Task: estimate the GFN1-xTB (tight binding) result for ordered In0.25Ga0.75N in P3m1, trigonal (under biaxial strain of +1% in the (0001) plane).
Answer: ΔE vs. the undeformed cell 1.627 meV atom⁻¹ and average in-plane normal stress (+ tensile, − compressive) 1.815 GPa

Task: estimate the PBEsol result for Ga3Al2Sb3Bi2 in R3m, rhombohedral (under biaxial strain of +1% in the (0001) plane).
Answer: ΔE vs. the undeformed cell 1.779 meV atom⁻¹ and average in-plane normal stress (+ tensile, − compressive) 0.995 GPa

Q: What does PBE+D3(BJ) give for Sn2SSe3 in Pm (+1.6% uniaxial strain along [001])?
A: The ΔE vs. the undeformed cell is 1.764 meV atom⁻¹ and the axial stress under uniaxial loading (tensile positive) is 1.477 GPa.

Q: What does non-SCC DFTB (tight binding) give for orthorhombic tridymite (SiO2) in C2221, orthorhombic (under biaxial strain of -0.75% in the (001) plane)?
A: The ΔE vs. the undeformed cell is 0.355 meV atom⁻¹ and the average in-plane normal stress (+ tensile, − compressive) is -0.549 GPa.

Q: What does MACE-MPA-0 (machine-learned potential) give for Pt3Cd3In2 in Pmm2, orthorhombic (uniaxial strain ∥ [010]: -1%)?
A: The ΔE vs. the undeformed cell is 0.448 meV atom⁻¹ and the axial stress under uniaxial loading (tensile positive) is -0.788 GPa.

Task: estimate the MACE-MPA-0+D3(BJ) (machine-learned potential) result for LaLuO3 in C2/m (-1% uniaxial strain along [100]).
Answer: ΔE vs. the undeformed cell 0.558 meV atom⁻¹ and axial stress under uniaxial loading (tensile positive) -1.243 GPa

Q: What does PBE give for TiSiO4 in Cmmm, orthorhombic (uniaxial strain ∥ [001]: -1%)?
A: The ΔE vs. the undeformed cell is 1.364 meV atom⁻¹ and the axial stress under uniaxial loading (tensile positive) is -4.516 GPa.

Task: estimate the PBEsol result for Li2NbBiO6 in R3, rhombohedral (uniaxial strain ∥ [1-100]: -0.8%).
Answer: ΔE vs. the undeformed cell 0.305 meV atom⁻¹ and axial stress under uniaxial loading (tensile positive) -0.832 GPa